Simulation summary

Ba2MnS3 (Pnma) | Meep, on r2SCAN with the gap of HSE06 | wire-grid extinction ratio at 248 nm 21.7 dB | wire-grid transmittance at 248 nm 52 %
rhombohedral Al4C3 (R-3m), gap: G0W0, wavelength: 248, period: 100, width: 30, height: 150 | Meep, on r2SCAN with the gap of G0W0@r2SCAN | wire-grid extinction ratio at 248 nm 15.4 dB | wire-grid transmittance at 248 nm 26 %
spinel Mn ferrite | Meep, on r2SCAN+U with the gap of HSE06 | wire-grid extinction ratio at 248 nm 10.7 dB | wire-grid transmittance at 248 nm 52 %
Sr3NiIrO6 (R-3c) | Meep, on r2SCAN with the gap of HSE06 | wire-grid extinction ratio at 248 nm 5.9 dB | wire-grid transmittance at 248 nm 80 %
Bi₂PbTl₅ (Pbam) | Meep, on r2SCAN | wire-grid extinction ratio at 248 nm 17.0 dB | wire-grid transmittance at 248 nm 49 %
Ag₂IrSc₃ (Cmmm) | Meep, on r2SCAN | wire-grid extinction ratio at 248 nm 28.1 dB | wire-grid transmittance at 248 nm 45 %
PdCr2O6 (P42/mnm) | Meep, on r2SCAN+U | wire-grid extinction ratio at 248 nm 39.0 dB | wire-grid transmittance at 248 nm 43 %
10H-SiC (P3m1) | Meep, on r2SCAN with the gap of HSE06 | wire-grid extinction ratio at 248 nm 3.2 dB | wire-grid transmittance at 248 nm 88 %
pyrochlore Ru₂Lu₂O₇ | Meep, on r2SCAN with the gap of HSE06 | wire-grid extinction ratio at 248 nm 26.3 dB | wire-grid transmittance at 248 nm 48 %
In₅Ac (P6/mmm) | Meep, on r2SCAN | wire-grid extinction ratio at 248 nm 17.8 dB | wire-grid transmittance at 248 nm 50 %
Sr4Pd5Zn3 (P-6m2) | Meep, on r2SCAN | wire-grid extinction ratio at 248 nm 11.4 dB | wire-grid transmittance at 248 nm 36 %
angelellite (Fe₄O₁₁As₂) | Meep, on r2SCAN+U with the gap of HSE06 | wire-grid extinction ratio at 248 nm 20.5 dB | wire-grid transmittance at 248 nm 53 %
tetragonal iron hemiboride, gap: HSE06, wavelength: 248, period: 100, width: 30, height: 150 | an index that was given by hand (remark: with an index that was given by hand) | wire-grid extinction ratio at 248 nm 25.6 dB | wire-grid transmittance at 248 nm 47 % | film's refractive index n at 248 nm 1.69 | film's extinction coefficient k at 248 nm 2.42
PrBiSe2 (R-3m) | Meep, on r2SCAN+rVV10 | wire-grid extinction ratio at 248 nm 21.0 dB | wire-grid transmittance at 248 nm 46 %
CrK₂O₃ (C2/c) | Meep, on r2SCAN+U with the gap of HSE06 | wire-grid extinction ratio at 248 nm 2.1 dB | wire-grid transmittance at 248 nm 91 %
K2NiF4-type potassium tetrafluorocobaltate(II) | Meep, on r2SCAN with the gap of HSE06 | wire-grid extinction ratio at 248 nm -0.1 dB | wire-grid transmittance at 248 nm 98 %